With DFT (r2SCAN), we obtain for neutral antisite Zn on the Rh sublattice (ZnRh) in MgRh<sub>4</sub>Zn<sub>2</sub>Ge (P4/mmm) (supercell size: 32 atoms, reference: pure elements) a formation energy E<sub>f</sub> of 0.88 eV.

Calculations on a neutral vacancy on the La sublattice (VLa) (next to 3 As, 1 S and 2 Te) in La<sub>4</sub>As<sub>2</sub>TeS (Imma) (supercell size: 32 atoms, reference: pure elements) with DFT-PBEsol yield a formation energy E<sub>f</sub> of 3.47 eV.

With vdW-DF2, we obtain for a neutral vacancy on the C sublattice (VC) in KNiAu<sub>3</sub>C<sub>6</sub>N<sub>6</sub> (P312) (supercell size: 34 atoms, reference: pure elements) (remark: doubtful: it includes the strain energy of another functional's geometry) a formation energy E<sub>f</sub> of 3.21 eV.

Calculations on a neutral vacancy on the Cu sublattice (VCu) in AuCu (Pmma) (copper-rich, 32 atoms/cell) with r²SCAN+rVV10 (remark: doubtful: it includes the strain energy of another functional's geometry) yield a formation energy E<sub>f</sub> of 0.72 eV.

Calculations on a neutral I vacancy (site 1 of 2) in CoI3 (C2/m) (32-atom cell, I-rich) with PET-OMat-S (machine-learned potential) (remark: doubtful: it includes the strain energy of another functional's geometry) yield a formation energy E<sub>f</sub> of 1.25 eV.

Calculations on the neutral Li interstitial (Li<sub>i</sub>) in Ba<sub>4</sub>PbSn<sub>3</sub>O<sub>12</sub> (Im-3m) (supercell size: 40 atoms, reference: pure elements) with DFT-PBEsol yield a formation energy E<sub>f</sub> of -0.50 eV.

With vdW-DF2, we obtain for a neutral Zn vacancy in Pd2AgZn (Fm-3m) (32-atom cell, from the pure elements) a formation energy E<sub>f</sub> of 1.51 eV.

Calculations on the neutral H interstitial (H<sub>i</sub>) in InAl<sub>5</sub>As<sub>5</sub>Sb (Cm) (supercell size: 36 atoms, reference: pure elements) with hybrid DFT (HSE06) (remark: doubtful: it includes the strain energy of another functional's geometry) yield a formation energy E<sub>f</sub> of 1.73 eV.

Calculations on neutral antisite Ti on the Si sublattice (Ti<sub>Si</sub>) (next to 2 Si, 4 Ta and 2 V) in TiTa<sub>2</sub>VSi<sub>8</sub> (C2) (supercell size: 36 atoms, reference: pure elements) with DFT-PBEsol yield a formation energy E<sub>f</sub> of -0.04 eV.

With DFT-PBEsol, we obtain for a neutral Ir vacancy in Zr2Ir (I4/mcm) (24-atom cell, Zr-rich) a formation energy E<sub>f</sub> of 1.38 eV.

With OFR2, we obtain for neutral antisite Mg on the Y sublattice (MgY) in Mg<sub>9</sub>LaY<sub>2</sub> (C2/m) (supercell size: 36 atoms, reference: pure elements) (remark: doubtful: it includes the strain energy of another functional's geometry) a formation energy E<sub>f</sub> of 0.50 eV.

With MACE-MPA-0 (machine-learned potential), we obtain for neutral antisite Ir on the Co sublattice (IrCo) (site 2 of 5) in IrCo<sub>14</sub>Ni (P4/mmm) (supercell size: 32 atoms, reference: pure elements) a formation energy E<sub>f</sub> of 0.25 eV.

Calculations on a neutral vacancy on the Pd sublattice (VPd) in K<sub>3</sub>PdH<sub>5</sub> (P4/mbm) (supercell size: 36 atoms, reference: pure elements) with DFT (r2SCAN) yield a formation energy E<sub>f</sub> of 3.62 eV.

With vdW-DF2, we obtain for a neutral Nb vacancy in KAl2NbO6 (C2/c) (40-atom cell, from the pure elements) (remark: doubtful: it includes the strain energy of another functional's geometry) a formation energy E<sub>f</sub> of 14.93 eV.

Calculations on a neutral vacancy on the C sublattice (VC) (site 2 of 2) in Zr<sub>8</sub>C<sub>3</sub>N<sub>4</sub> (C2/m) (supercell size: 30 atoms, reference: pure elements) with PET-OMAD-S (machine-learned potential) yield a formation energy E<sub>f</sub> of 1.39 eV.

With vdW-DF3-opt2, we obtain for a neutral C interstitial in Hf5Ge3N (P63/mcm) (36-atom cell, from the pure elements) (remark: doubtful: it includes the strain energy of another functional's geometry) a formation energy E<sub>f</sub> of 1.73 eV.

With hybrid DFT (HSE06), we obtain for a neutral vacancy on the Ge sublattice (VGe) (site 1 of 3) in Sr<sub>2</sub>PtZn<sub>3</sub>Ge<sub>4</sub> (P-4m2) (supercell size: 30 atoms, reference: pure elements) (remark: doubtful: it includes the strain energy of another functional's geometry) a formation energy E<sub>f</sub> of 0.24 eV.

With DFT (LDA), we obtain for a neutral Cd interstitial (Cd<sub>i</sub>) in Cs<sub>2</sub>CaCd<sub>2</sub>Te<sub>4</sub> (C2/m) (supercell size: 36 atoms, reference: pure elements) (remark: doubtful: it includes the strain energy of another functional's geometry) a formation energy E<sub>f</sub> of 1.02 eV.

With DFT-PBEsol, we obtain for a neutral vacancy on the Al sublattice (VAl) (site 1 of 4) in Ti<sub>2</sub>TaRuAl<sub>4</sub> (Pmm2) (supercell size: 32 atoms, reference: pure elements) a formation energy E<sub>f</sub> of 2.66 eV.

With SCAN+rVV10, we obtain for neutral antisite Pt on the Pd sublattice (PtPd) in PtPdS<sub>4</sub> (P2<sub>1</sub>/c) (supercell size: 24 atoms, reference: pure elements) (remark: doubtful: it includes the strain energy of another functional's geometry) a formation energy E<sub>f</sub> of -0.11 eV.

Calculations on a neutral Mg-on-Ga antisite in MgPt2Ga (P63/mmc) (32-atom cell, from the pure elements) with PET-OMAD-S (machine-learned potential) yield a formation energy E<sub>f</sub> of 0.27 eV.

With DFT (r2SCAN), we obtain for a neutral vacancy on the La sublattice (VLa) in CsCl-type LaIn (Pm-3m) (indium-rich, 32 atoms/cell) (remark: doubtful) a formation energy E<sub>f</sub> of 0.80 eV.

Calculations on a neutral vacancy on the W sublattice (VW) (site 3 of 3) in tungsten diselenide (P-6m2) (selenium-rich, 36 atoms/cell) with optB88-vdW (remark: doubtful: it includes the strain energy of another functional's geometry) yield a formation energy E<sub>f</sub> of 2.85 eV.

With r²SCAN-L, we obtain for a neutral vacancy on the O sublattice (VO) (site 1 of 3) in SrPbHf<sub>2</sub>O<sub>6</sub> (Imm2) (supercell size: 30 atoms, reference: pure elements) (remark: doubtful: it includes the strain energy of another functional's geometry) a formation energy E<sub>f</sub> of 6.25 eV.

With DFT (r2SCAN), we obtain for a neutral Zn vacancy in Sc4IrCu2Zn (R-3m) (32-atom cell, from the pure elements) a formation energy E<sub>f</sub> of 1.44 eV.

Calculations on a neutral vacancy on the Cu sublattice (VCu) in Y<sub>2</sub>Ni<sub>4</sub>CuP<sub>3</sub> (P-4m2) (supercell size: 40 atoms, reference: pure elements) with DFT-PBEsol yield a formation energy E<sub>f</sub> of -0.52 eV.

Calculations on a neutral Kr interstitial in ZrPd12Bi3 (P4/mmm) (32-atom cell, from the pure elements) with r²SCAN+SOC (remark: doubtful: it includes the strain energy of another functional's geometry) yield a formation energy E<sub>f</sub> of 5.96 eV.

With MACE-MPA-0 (machine-learned potential), we obtain for a neutral Sr interstitial (Sr<sub>i</sub>) in BaSr<sub>2</sub>Sc<sub>2</sub>O<sub>6</sub> (I4/mmm) (supercell size: 33 atoms, reference: pure elements) a formation energy E<sub>f</sub> of 4.42 eV.

Calculations on neutral antisite Ta on the W sublattice (TaW) in Zr<sub>2</sub>TaWC<sub>4</sub> (P2/m) (supercell size: 32 atoms, reference: pure elements) with r²SCAN+SOC (remark: doubtful: it includes the strain energy of another functional's geometry) yield a formation energy E<sub>f</sub> of -1.74 eV.

With r²SCAN+SOC, we obtain for neutral antisite vanadium on the Ru sublattice in V<sub>2</sub>MoRu (P4/mmm) (supercell size: 32 atoms, reference: pure elements) a formation energy E<sub>f</sub> of 0.43 eV.

With hybrid DFT (HSE06), we obtain for a neutral Ag vacancy in RuAg2Zn5 (Fmmm) (32-atom cell, from the pure elements) (remark: doubtful: it includes the strain energy of another functional's geometry) a formation energy E<sub>f</sub> of 0.38 eV.

Calculations on a neutral Hf vacancy (site 2 of 2) in MgHf4S8 (C2/m) (26-atom cell, from the pure elements) with vdW-DF3-opt2 (remark: doubtful: it includes the strain energy of another functional's geometry) yield a formation energy E<sub>f</sub> of 3.43 eV.